Crystal & Case & Method & Remark & ZPE contribution to the enthalpy of reaction [kJ/mol] \\
\hline
gas-phase reaction Ru(dmbd)(CO)2 + SiH3NHSiH3 → RuH(N(SiH3)2)(dmbd)(CO)2 & second reactant: a molecular model of an imide bridge; surface modeled: silicon nitride; dmbd: 2,3-dimethylbutadiene & ωB97X-D3(BJ) & the new group bends back onto the metal, which a surface may not allow; an atom bridges the metal and another atom in the product & 2.8 \\